Computed values

When a Ge DB backed by three Ge atoms near the Ge(111)/GeO2 interface (1.0 Å into the Ge from interface 1, total charge 0, reaction: Ge• + H2 → Ge-H + H) is calculated with LC-ωPBE (remark: one path at one site in one model; the released atom ends up bonded, not free; may include a change elsewhere in the stack; not checked against measurements), the saddle-point energy relative to the neutral dangling bond and H2 at infinite separation is 1.82 eV and the E_FS − E(DB⁰) − E(H2, gas) is 0.20 eV.